Relaxed structures from a DFT study of Pt on Si's site next to S on Si's site in Si (Fd-3m)

They can include metastable forms and reference structures, such as a clean host or a free molecule. Learned potentials proposed many of the starting structures, and made any amorphous part.

A periodic cell (PtSSi254), relaxed in HSE06:
256
Lattice="-10.8781 10.8781 10.8781 10.8781 -10.8781 10.8781 10.8781 10.8781 -10.8781" pbc="T T T"
Si 8.268 10.738 -8.189
Pt 10.93 8.21 -7.986
Si 9.511 6.799 -6.794
Si 6.834 9.484 -6.793
Si 9.549 12.184 -6.835
Si 6.821 14.928 -6.801
Si 5.46 10.858 -5.452
Si 5.436 5.432 -5.429
Si 10.809 5.428 -5.425
Si 16.275 5.468 -5.443
Si 8.142 8.09 -5.421
Si 8.188 13.555 -5.443
Si 5.454 16.299 -5.443
Si 4.073 4.075 -4.074
Si 14.944 4.085 -4.083
Si 12.186 6.81 -4.104
Si 4.087 9.518 -4.078
Si 9.528 9.466 -4.104
Si 6.803 12.224 -4.083
Si 4.081 14.953 -4.082
Si 9.51 4.053 -4.044
Si 6.769 6.791 -4.042
Si 5.435 2.716 -2.714
Si 10.873 2.702 -2.698
Si 16.312 2.723 -2.724
Si 2.716 5.428 -2.706
Si 8.146 5.427 -2.706
Si 13.591 5.463 -2.741
Si 5.419 8.155 -2.696
Si 10.876 8.157 -2.698
Si 2.723 10.882 -2.721
Si 8.182 10.872 -2.74
Si 5.442 13.593 -2.724
Si 14.968 1.356 -1.356
Si 12.238 4.087 -1.368
Si 17.678 4.069 -1.357
Si 9.509 6.79 -1.351
Si 14.954 6.796 -1.356
Si 1.36 9.522 -1.36
Si 6.806 9.519 -1.368
Si 4.075 12.249 -1.356
Si 9.515 12.234 -1.356
Si 6.788 14.959 -1.357
Si 9.517 1.345 -1.343
Si 1.354 4.062 -1.347
Si 6.791 4.072 -1.346
Si 4.062 6.798 -1.342
Si 12.237 9.517 -1.343
Si 5.41 -0.003 0.02
Si 10.88 -0.01 0.009
Si 2.716 2.69 0.021
Si 8.154 2.711 0.007
Si 13.605 2.722 -0.008
Si 19.043 2.699 -0.002
Si 5.43 5.435 0.007
Si 10.879 5.435 0.003
Si 16.32 5.431 -0.001
Si 2.708 8.161 0.01
Si 8.154 8.16 0.003
Si 0.003 10.884 0.001
Si 5.441 10.886 -0.007
Si 2.707 13.616 0.002
Si 8.15 13.601 -0.001
Si 5.419 16.324 -0.002
Si 2.694 19.025 -0.039
Si 1.191 17.856 1.312
Si -1.185 20.224 1.316
Si 14.969 -1.366 1.364
Si 1.324 1.319 1.369
Si 17.743 1.291 1.371
Si 6.794 1.351 1.364
Si 12.244 1.358 1.356
Si 4.07 4.074 1.365
Si 9.518 4.074 1.362
Si 14.983 4.052 1.362
Si 1.349 6.799 1.363
Si 6.792 6.799 1.362
Si 12.243 6.789 1.364
Si -1.357 9.523 1.36
Si 4.077 9.525 1.356
Si 9.508 9.524 1.364
Si 1.353 12.251 1.364
Si 6.771 12.264 1.362
Si 4.01 15.025 1.37
Si 5.438 -2.716 2.718
Si 10.88 -2.721 2.723
Si 8.16 -0.006 2.719
Si 13.606 -0.003 2.717
Si 0.003 2.718 2.718
Si 5.453 2.733 2.716
Si 10.882 2.715 2.717
Si 16.359 2.674 2.714
Si -2.717 5.431 2.72
Si 2.713 5.44 2.719
Si 8.162 5.443 2.716
Si 13.614 5.421 2.717
Si -0.002 8.161 2.723
Si 5.433 8.163 2.717
Si 10.877 8.158 2.718
Si -2.714 10.883 2.721
Si 2.716 10.887 2.717
Si 8.14 10.895 2.717
Si -0.01 13.615 2.718
Si 5.393 13.64 2.714
Si 2.58 16.429 2.688
Si 2.766 0.046 2.754
Si -2.725 16.313 2.758
Si 4.026 17.708 4.043
Si 9.517 -4.079 4.078
Si 14.965 -4.079 4.084
Si 6.801 -1.362 4.082
Si 12.243 -1.362 4.081
Si 14.972 1.347 4.079
Si 4.115 1.395 4.113
Si 9.522 1.353 4.075
Si 1.357 4.081 4.081
Si 6.806 4.087 4.081
Si 12.245 4.072 4.076
Si -1.36 6.798 4.078
Si 4.072 6.802 4.075
Si 9.519 6.8 4.077
Si -4.073 9.519 4.075
Si 1.357 9.524 4.081
Si 6.791 9.526 4.076
Si 12.234 9.515 4.078
Si -1.36 12.247 4.083
Si 4.065 12.254 4.079
Si 1.325 14.996 4.084
Si 6.769 14.98 4.077
S 1.495 -1.226 4.198
Si 10.878 -5.435 5.437
Si 8.159 -2.722 5.442
Si 13.603 -2.723 5.444
Si 10.881 -0.002 5.439
Si 2.728 2.744 5.45
Si 8.165 2.717 5.431
Si 13.607 2.712 5.434
Si -0.003 5.439 5.442
Si 5.436 5.446 5.431
Si 10.883 5.436 5.431
Si -2.715 8.159 5.436
Si 2.717 8.162 5.439
Si 8.155 8.164 5.431
Si 13.602 8.151 5.431
Si -0.004 10.884 5.444
Si 5.43 10.888 5.434
Si 10.87 10.883 5.431
Si -2.727 13.596 5.449
Si 2.698 13.621 5.426
Si 8.14 13.613 5.435
Si 2.75 -2.685 5.495
Si 0.034 0.029 5.494
Si 5.463 0.009 5.45
Si 9.514 -6.792 6.79
Si 6.789 -4.078 6.795
Si 12.239 -4.084 6.805
Si 9.52 -1.36 6.8
Si 4.106 -1.322 6.837
Si 1.397 1.387 6.836
Si 6.813 1.369 6.81
Si 12.24 1.362 6.799
Si -1.359 4.069 6.795
Si 4.088 4.094 6.809
Si 9.522 4.074 6.787
Si -4.072 6.795 6.789
Si 1.359 6.801 6.8
Si 6.793 6.803 6.787
Si 12.239 6.797 6.79
Si -1.365 9.521 6.805
Si 4.08 9.521 6.798
Si 9.516 9.52 6.79
Si -4.084 12.232 6.803
Si 1.359 12.247 6.8
Si 6.794 12.24 6.796
Si 8.148 5.429 8.129
Si -5.433 8.157 8.144
Si 10.876 8.157 8.144
Si 8.152 -5.444 8.157
Si 5.448 -2.725 8.175
Si 10.879 -2.721 8.16
Si 2.729 0.01 8.197
Si 8.167 0.002 8.165
Si -0.006 2.728 8.174
Si 5.443 2.724 8.164
Si 10.88 2.725 8.157
Si -2.724 5.433 8.156
Si 2.72 5.448 8.165
Si 13.597 5.439 8.153
Si -0.002 8.16 8.16
Si 5.444 8.161 8.157
Si -2.731 10.875 8.172
Si 2.723 10.883 8.157
Si 8.158 10.878 8.154
Si 9.515 -4.082 9.515
Si 6.805 -1.355 9.527
Si 4.091 1.372 9.54
Si 9.521 1.368 9.522
Si 1.364 4.086 9.526
Si 6.802 4.084 9.518
Si 12.228 4.095 9.521
Si -6.793 6.805 9.498
Si -1.363 6.796 9.515
Si 4.086 6.802 9.522
Si 9.501 6.782 9.478
Si -4.097 9.513 9.531
Si 1.363 9.519 9.518
Si 6.814 9.508 9.521
Si -6.807 12.23 9.515
Si 10.867 10.848 10.843
Si 10.874 -5.444 10.878
Si 2.722 -2.723 10.887
Si 8.163 -2.722 10.882
Si -0.004 0.003 10.887
Si 5.447 0.002 10.89
Si 2.72 2.728 10.89
Si 8.163 2.729 10.883
Si -0.003 5.444 10.882
Si 5.447 5.444 10.882
Si 10.858 5.465 10.868
Si 8.183 8.137 10.868
Si -2.725 8.154 10.878
Si 2.725 8.162 10.879
Si 5.457 10.866 10.88
Si 9.514 -6.807 12.234
Si 6.8 -4.084 12.237
Si 4.082 -1.361 12.243
Si 1.358 1.363 12.243
Si 6.804 1.367 12.243
Si -1.365 4.081 12.237
Si 4.085 4.085 12.243
Si 9.506 4.103 12.243
Si -4.087 6.795 12.234
Si 1.363 6.802 12.238
Si 6.819 6.786 12.243
Si -6.838 9.483 12.246
Si -1.36 9.508 12.24
Si 5.444 -2.723 13.599
Si 2.715 -0.004 13.599
Si -0.005 2.725 13.599
Si 5.431 2.712 13.604
Si -2.727 5.442 13.598
Si 2.724 5.445 13.599
Si 5.455 8.149 13.596
Si 4.09 -4.092 14.955
Si -1.373 1.371 14.955
Si 4.073 1.354 14.955
Si 1.36 4.086 14.953
Si 6.787 4.068 14.962
Si 5.442 -0.002 16.31
Si 2.717 2.723 16.31
Si 4.086 -1.363 17.661
Si 1.356 1.366 17.661
Si 2.725 0.006 19.006
Si -0.003 2.724 19.024
Si 1.373 -1.347 20.356
Si -1.353 1.364 20.379

A periodic cell (PtSSi254, net moment 2 μB), relaxed in HSE06:
256
Lattice="-10.8781 10.8781 10.8781 10.8781 -10.8781 10.8781 10.8781 10.8781 -10.8781" pbc="T T T"
Pt 10.989 8.27 -8.047
Si 6.81 9.512 -6.805
Si 9.534 12.199 -6.841
Si 6.812 14.939 -6.801
Si 8.177 8.119 -5.489
Si 5.442 5.437 -5.439
Si 16.286 5.463 -5.443
Si 8.182 13.567 -5.443
Si 4.079 4.078 -4.078
Si 9.522 4.085 -4.086
Si 6.804 6.803 -4.086
Si 12.194 6.815 -4.117
Si 4.082 9.517 -4.081
Si 9.534 9.476 -4.117
Si 6.801 12.229 -4.088
Si 4.08 14.956 -4.078
Si 5.434 2.715 -2.715
Si 16.313 2.724 -2.723
Si 2.719 5.427 -2.709
Si 8.155 5.436 -2.727
Si 13.593 5.463 -2.75
Si 5.441 8.154 -2.724
Si 10.878 8.159 -2.711
Si 2.722 10.877 -2.721
Si 8.182 10.874 -2.75
Si 5.443 13.594 -2.723
Si 2.719 16.316 -2.716
Si 9.517 1.36 -1.36
Si 14.958 1.361 -1.361
Si 20.4 1.352 -1.354
Si 6.797 4.078 -1.361
Si 12.235 4.093 -1.377
Si 17.675 4.078 -1.361
Si 4.079 6.798 -1.36
Si 9.512 6.793 -1.361
Si 14.951 6.8 -1.363
Si 1.361 9.519 -1.36
Si 6.812 9.516 -1.377
Si 4.08 12.239 -1.361
Si 9.519 12.232 -1.363
Si 1.355 14.96 -1.357
Si 6.796 14.956 -1.361
Si 4.071 17.681 -1.354
Si 1.357 4.061 -1.346
Si 1.353 20.39 -1.348
Si 5.408 -0.004 0.025
Si 10.878 0.001 -0.001
Si 16.32 0 -0.001
Si 2.715 2.689 0.025
Si 8.154 2.717 -0.001
Si 13.598 2.73 -0.012
Si 19.033 2.712 -0.003
Si -0.001 5.436 0
Si 5.436 5.436 -0.001
Si 10.877 5.439 -0.003
Si 16.314 5.437 -0.003
Si 2.72 8.159 -0.001
Si 8.158 8.158 -0.003
Si 13.597 8.157 0.004
Si 0.003 10.879 0.002
Si 5.449 10.879 -0.012
Si 10.875 10.878 0.004
Si 2.719 13.601 -0.001
Si 8.156 13.595 -0.003
Si -0.003 16.319 0.002
Si 5.431 16.314 -0.003
Si 2.669 18.997 0.019
Si 14.961 -1.36 1.36
Si 1.316 1.322 1.376
Si 6.795 1.354 1.361
Si 12.239 1.365 1.353
Si 17.682 1.352 1.364
Si 4.073 4.076 1.361
Si 9.517 4.077 1.358
Si 14.957 4.079 1.36
Si 1.357 6.8 1.358
Si 6.796 6.798 1.358
Si 12.235 6.797 1.362
Si -1.358 9.521 1.362
Si 4.084 9.52 1.353
Si 9.516 9.516 1.362
Si 1.359 12.242 1.361
Si 6.798 12.238 1.36
Si 4.071 14.963 1.364
Si 1.252 17.717 1.4
Si -1.321 20.289 1.4
Si 5.446 -2.719 2.72
Si 10.879 -2.719 2.721
Si 19.055 -0.05 2.68
Si 2.768 0.049 2.75
Si 8.162 0 2.718
Si 13.599 0.002 2.715
Si 0 2.727 2.72
Si 5.453 2.735 2.715
Si 10.88 2.72 2.717
Si 16.319 2.715 2.716
Si -2.72 5.436 2.719
Si 2.719 5.443 2.718
Si 8.163 5.444 2.717
Si 13.598 5.438 2.72
Si 0 8.16 2.721
Si 5.439 8.161 2.717
Si 10.878 8.159 2.721
Si -2.719 10.879 2.723
Si 2.721 10.88 2.715
Si 8.157 10.879 2.72
Si -0.005 13.603 2.715
Si 5.434 13.6 2.716
Si -2.718 16.319 2.717
Si 2.669 16.336 2.68
Si -1.321 17.717 3.972
Si 4.04 17.693 4.037
Si 14.961 -4.079 4.08
Si 6.806 -1.36 4.079
Si 12.241 -1.36 4.079
Si 4.115 1.396 4.116
Si 9.522 1.359 4.078
Si 14.96 1.358 4.078
Si 1.359 4.087 4.079
Si 6.807 4.088 4.084
Si 12.239 4.079 4.08
Si -1.363 6.8 4.077
Si 4.078 6.803 4.078
Si 9.52 6.801 4.082
Si 14.962 6.792 4.082
Si -4.08 9.519 4.081
Si 1.358 9.522 4.079
Si 6.798 9.52 4.08
Si -1.36 12.242 4.08
Si 4.077 12.241 4.078
Si 9.511 12.243 4.082
Si -4.078 14.96 4.076
Si 1.353 14.969 4.074
Si 6.78 14.971 4.077
S 1.507 -1.212 4.227
Si 10.878 -5.44 5.44
Si 8.162 -2.722 5.439
Si 13.599 -2.724 5.441
Si 5.468 0.01 5.449
Si 10.881 -0.002 5.438
Si 16.322 -0.01 5.429
Si 2.729 2.749 5.449
Si 8.168 2.723 5.438
Si 13.6 2.717 5.438
Si -5.429 5.427 5.44
Si -0.003 5.443 5.439
Si 5.442 5.449 5.438
Si 10.881 5.44 5.44
Si -2.721 8.159 5.44
Si 2.717 8.162 5.438
Si 8.159 8.162 5.44
Si 13.599 8.154 5.441
Si -5.442 10.877 5.442
Si -0.005 10.88 5.442
Si 5.436 10.881 5.438
Si 10.873 10.88 5.441
Si -2.722 13.601 5.44
Si 2.709 13.603 5.429
Si 8.146 13.608 5.44
Si -0.041 16.336 5.389
Si 2.768 -2.69 5.489
Si 0.03 0.049 5.488
Si 9.517 -6.799 6.799
Si 6.795 -4.078 6.794
Si 12.239 -4.086 6.805
Si 9.522 -1.362 6.799
Si 4.115 -1.323 6.835
Si 1.395 1.396 6.835
Si 6.815 1.371 6.81
Si 12.238 1.359 6.798
Si -1.359 4.076 6.794
Si 4.089 4.096 6.81
Si 9.522 4.081 6.8
Si -4.08 6.798 6.799
Si 1.357 6.803 6.799
Si 6.8 6.803 6.8
Si 12.238 6.799 6.803
Si -6.801 9.517 6.802
Si -1.367 9.52 6.805
Si 4.077 9.519 6.798
Si 9.518 9.519 6.803
Si -4.082 12.239 6.8
Si 1.358 12.241 6.797
Si 6.797 12.239 6.8
Si 4.07 14.96 6.791
Si 8.154 -5.441 8.156
Si 5.454 -2.725 8.174
Si 10.88 -2.722 8.16
Si 2.729 0.01 8.188
Si 8.168 -0.002 8.163
Si -0.006 2.734 8.174
Si 5.443 2.724 8.163
Si 10.882 2.719 8.158
Si -2.722 5.435 8.156
Si 2.717 5.449 8.163
Si 8.157 5.438 8.155
Si -5.444 8.154 8.161
Si -0.003 8.161 8.16
Si 5.438 8.163 8.158
Si 10.873 8.154 8.164
Si -2.732 10.879 8.169
Si 2.718 10.881 8.157
Si 8.156 10.878 8.162
Si -0.005 13.6 8.154
Si 9.517 -4.081 9.516
Si 1.359 -1.36 9.526
Si 6.807 -1.356 9.528
Si 4.089 1.371 9.536
Si 9.522 1.36 9.52
Si 1.363 4.088 9.527
Si 6.801 4.082 9.521
Si -1.362 6.797 9.516
Si 4.079 6.803 9.52
Si 9.51 6.791 9.519
Si -4.098 9.516 9.533
Si 1.36 9.52 9.518
Si 6.8 9.514 9.521
Si -6.808 12.229 9.521
Si 8.163 -2.722 10.884
Si 5.442 -0.002 10.888
Si 2.717 2.723 10.888
Si 8.157 2.715 10.878
Si -0.003 5.444 10.883
Si 5.434 5.438 10.878
Si -2.723 8.158 10.878
Si 2.72 8.162 10.88
Si 8.16 8.156 10.88
Si 10.838 10.828 10.897
Si 9.512 -6.8 12.232
Si 6.796 -4.081 12.237
Si 4.078 -1.362 12.242
Si 1.357 1.359 12.242
Si 6.8 1.36 12.243
Si -1.362 4.077 12.237
Si 4.079 4.081 12.243
Si 9.51 4.079 12.23
Si -4.082 6.793 12.232
Si 1.361 6.801 12.24
Si 6.798 6.791 12.23
Si -1.359 9.516 12.236
Si -6.838 9.475 12.254
Si 5.439 -2.722 13.601
Si 2.717 -0.002 13.601
Si -0.003 2.72 13.601
Si 5.438 2.719 13.602
Si -2.723 5.439 13.597
Si 2.72 5.44 13.601
Si 5.444 8.154 13.594
Si 1.358 -1.36 14.961
Si 4.077 1.359 14.959
Si 1.36 4.079 14.959
Si -1.359 6.797 14.956
Si 2.718 2.717 16.32
Si 1.358 1.358 17.68
Si 2.709 -0.01 19.042
Si -0.005 2.715 19.039

A periodic cell (PtSSi254, charge +2), relaxed in DD-r2SCAN (8.5% exact exchange):
256
Lattice="-10.8755 10.8755 10.8755 10.8755 -10.8755 10.8755 10.8755 10.8755 -10.8755" pbc="T T T"
Si 9.52 9.514 -9.516
Si 8.165 10.882 -8.163
Si 9.516 6.798 -6.798
Si 6.808 9.521 -6.802
Si 12.233 9.516 -6.797
Si 10.874 5.436 -5.436
Si 8.161 8.157 -5.438
Si 8.153 13.592 -5.444
Si 9.514 4.079 -4.076
Si 6.796 6.802 -4.083
Si 12.231 6.799 -4.08
Si 9.516 9.517 -4.079
Si 6.771 12.239 -4.105
Si 5.442 2.718 -2.716
Si 10.882 2.717 -2.716
Si 2.727 5.416 -2.697
Si 8.156 5.438 -2.718
Si 13.597 5.443 -2.724
Si 5.42 8.152 -2.739
Si 10.874 8.155 -2.717
Si 2.714 10.871 -2.701
Si 8.138 10.872 -2.739
Si 5.432 13.59 -2.726
Si 4.079 1.359 -1.36
Si 6.801 4.078 -1.359
Si 12.234 4.087 -1.368
Si 4.076 6.798 -1.357
Si 9.514 6.795 -1.359
Si 6.782 9.517 -1.373
Si 4.08 12.237 -1.354
Si 9.503 12.237 -1.371
Si 4.079 17.66 -1.371
Si 9.542 1.363 -1.333
Si 1.355 4.066 -1.347
Si 1.356 9.513 -1.343
Si 5.437 -0.002 0
Si 10.938 -0.003 0.037
Si 16.339 0.045 -0.026
Si 2.723 2.712 0.007
Si 8.163 2.714 0.005
Si 13.639 2.745 -0.026
Si 0.006 5.436 0.011
Si 5.442 5.435 0.001
Si 10.882 5.435 0.002
Si 2.723 8.155 0.008
Si 8.149 8.153 -0.009
Si -0.003 10.88 0.008
Si 5.438 10.873 0
Si 10.865 10.875 -0.009
Si 2.716 13.595 0
Si 8.154 13.594 -0.005
Si 5.437 16.311 -0.005
Si 2.717 19.023 -0.009
Si 17.707 1.378 1.341
Si 14.972 4.113 1.341
Si 9.536 -1.333 1.387
Si 14.95 -1.21 1.363
Si 1.359 1.356 1.363
Si 6.792 1.362 1.357
Si 12.383 1.356 1.363
Si -1.351 4.081 1.365
Si 4.079 4.079 1.36
Si 9.542 4.052 1.356
Si 1.363 6.798 1.366
Si 6.809 6.785 1.358
Si 12.233 6.802 1.36
Si -1.359 9.52 1.366
Si 4.084 9.513 1.363
Si 9.509 9.515 1.352
Si 1.356 12.241 1.363
Si 6.798 12.235 1.359
Si 4.078 14.955 1.359
Si 1.358 17.666 1.352
Si 16.276 -2.656 2.722
Si 2.718 -0.002 2.721
Si 8.138 -0.004 2.723
Si 0.004 2.718 2.723
Si 5.437 2.719 2.721
Si 10.938 2.682 2.722
Si 16.339 2.745 2.674
Si -2.714 5.443 2.716
Si 2.722 5.436 2.722
Si 8.177 5.419 2.722
Si 13.601 5.447 2.712
Si 5.446 8.147 2.72
Si 0.001 8.158 2.721
Si 10.871 8.159 2.716
Si -2.721 10.879 2.722
Si 2.717 10.874 2.72
Si 8.155 10.872 2.716
Si -0.01 13.603 2.72
Si 5.431 13.588 2.715
Si 2.715 16.312 2.716
Si 0.002 19.028 2.716
Pt 13.491 -0.103 2.822
Si 14.95 1.356 3.929
Si 9.464 -4.13 4.13
Si 6.78 -1.363 4.082
Si 9.536 1.332 4.053
Si -1.355 1.359 4.08
Si 4.074 1.365 4.081
Si -4.071 4.087 4.079
Si 1.361 4.08 4.081
Si 6.811 4.064 4.078
Si 12.24 4.09 4.073
Si -1.358 6.799 4.082
Si 4.085 6.791 4.079
Si 9.516 6.798 4.077
Si -4.078 9.518 4.081
Si 1.359 9.516 4.08
Si 6.798 9.513 4.076
Si 12.234 9.515 4.079
Si -1.366 12.243 4.079
Si 4.075 12.232 4.078
Si 9.516 12.229 4.075
Si 6.784 14.941 4.083
Si 1.356 14.955 4.076
Si 4.071 17.673 4.075
S 12.069 -1.525 4.244
Si 16.295 -5.418 5.443
Si 2.716 -2.718 5.437
Si 0.002 0.003 5.442
Si 5.429 0.004 5.44
Si 16.276 -0.003 5.375
Si 2.717 2.728 5.448
Si 8.176 2.701 5.443
Si 13.591 2.682 5.375
Si -0.002 5.436 5.438
Si 5.447 5.431 5.441
Si 10.875 5.442 5.437
Si 16.31 5.435 5.431
Si -2.721 8.155 5.438
Si 2.721 8.153 5.436
Si 8.155 8.156 5.439
Si -5.429 10.875 5.448
Si -0.004 10.878 5.436
Si 5.437 10.872 5.433
Si -2.726 13.604 5.441
Si 2.715 13.594 5.433
Si 8.154 13.584 5.431
Si 5.427 16.312 5.431
Si 13.57 -2.802 5.521
Si 8.116 -2.732 5.451
Si 10.792 -0.024 5.521
Si 6.773 -4.092 6.811
Si 12.183 -4.13 6.849
Si 4.071 -1.356 6.797
Si 9.464 -1.41 6.849
Si 14.926 -1.333 6.777
Si 12.26 1.332 6.777
Si 1.358 1.367 6.804
Si 6.795 1.358 6.797
Si -1.362 4.079 6.799
Si 4.079 4.09 6.81
Si 9.52 4.078 6.793
Si 14.957 4.052 6.771
Si -4.079 6.795 6.799
Si 1.36 6.798 6.797
Si 6.797 6.796 6.8
Si 12.235 6.798 6.797
Si -6.79 9.515 6.804
Si -1.359 9.517 6.797
Si 4.078 9.514 6.792
Si 9.518 9.513 6.795
Si -4.067 12.237 6.81
Si 1.357 12.235 6.792
Si 6.799 12.229 6.789
Si 4.072 14.956 6.789
Si 10.87 2.701 8.137
Si 13.59 5.419 8.136
Si 2.725 10.882 8.148
Si 5.451 13.608 8.133
Si 8.154 -5.439 8.158
Si 5.427 -2.712 8.159
Si 10.862 -2.732 8.197
Si 2.715 0.003 8.158
Si 8.135 0.009 8.178
Si -0.004 2.728 8.164
Si 5.437 2.724 8.159
Si -2.72 5.438 8.157
Si 8.156 5.437 8.157
Si 2.715 5.458 8.175
Si -5.429 8.153 8.164
Si 0 8.157 8.152
Si 5.435 8.163 8.16
Si 10.874 8.156 8.158
Si -8.154 10.872 8.158
Si -2.699 10.872 8.175
Si 8.161 10.879 8.152
Si 6.799 -6.795 9.514
Si 4.072 -4.069 9.514
Si 9.502 -4.092 9.54
Si 1.356 -1.357 9.515
Si 6.784 -1.364 9.529
Si 4.078 1.361 9.515
Si 9.516 1.358 9.518
Si -4.079 4.078 9.512
Si 1.36 4.092 9.531
Si 6.796 4.083 9.517
Si 12.235 4.064 9.502
Si -1.355 6.802 9.517
Si 4.081 6.824 9.542
Si 9.513 6.796 9.516
Si -9.515 9.513 9.515
Si -4.065 9.517 9.531
Si 1.364 9.521 9.504
Si 6.805 9.516 9.508
Si 4.096 12.253 9.482
Si 8.18 -8.143 10.862
Si 5.451 -5.414 10.862
Si 2.715 -2.714 10.876
Si 8.154 -2.712 10.886
Si 5.431 0.005 10.882
Si 2.716 2.719 10.875
Si 8.154 2.724 10.876
Si 5.432 5.445 10.88
Si 10.872 5.431 10.866
Si -0.005 5.458 10.893
Si -2.699 8.152 10.893
Si 2.715 8.22 10.913
Si 8.153 8.163 10.878
Si -10.871 10.872 10.876
Si 6.799 -4.069 12.241
Si 4.075 -1.359 12.238
Si 1.356 1.356 12.229
Si 6.798 1.361 12.235
Si -1.359 4.076 12.236
Si 4.08 4.074 12.233
Si 9.503 4.09 12.234
Si -4.081 6.798 12.236
Si 6.771 6.824 12.231
Si -6.801 9.513 12.229
Si 1.385 6.818 12.262
Si 5.436 -2.714 13.598
Si 2.717 -0.001 13.596
Si -0.003 2.711 13.59
Si 5.438 2.719 13.597
Si -2.741 5.416 13.586
Si 2.714 5.42 13.599
Si 8.138 5.458 13.598
Si -0.084 8.074 13.619
Si -5.446 8.155 13.59
Si 4.051 6.818 14.928
Si 4.078 -4.073 14.956
Si 4.084 1.356 14.957
Si 1.356 4.062 14.957
Si 6.782 4.092 14.953
Si 2.721 -2.716 16.317
Si 0.001 -0.002 16.312
Si 2.723 2.711 16.315
Si -0.013 5.397 16.326
Si 1.363 1.353 17.672
Si -1.374 4.055 17.686
Si 4.076 4.076 17.672
Si 0.006 2.708 19.034
Si -1.351 1.354 20.389
